First-principles data

compound	symmetry	system	theory	remark	result
SiO2	-	(001) film, about 9 Å thick, with S for the outermost O	r²SCAN	-	ionization potential 7.38 eV
HfZrN2I2	R3m, #160	neutral vacancy on the nitrogen sublattice (next to 1 Hf and 3 Zr), pure-element reservoirs, 24-atom supercell	GGA-PBEsol	doubtful: it includes the strain energy of another functional's geometry	defect formation energy 3.53 eV
RuCoNi	P21/m, #11	-	r2SCAN+rVV10	-	net moment 0.90 μB per atom
ordered Ta0.75Nb0.25C	P4/mmm, #123	-	PET-MAD-S 1.6 (machine-learned potential)	-	volume 11.2 Å³ per atom